Calculated properties

Crystal & Space group & System & Theory & Result \\
\hline
Sc$_4$ZrRh & C2/m & - & DFT-PBEsol & theoretical band gap 0.0 eV \\
RbCuF$_3$ & P4/mbm & neutral interstitial Rb (Rb$_\text{i}$), 30-atom cell & DFT-r2SCAN & density of states within about 0.4 eV of the Fermi energy 0.309 states/eV per atom \\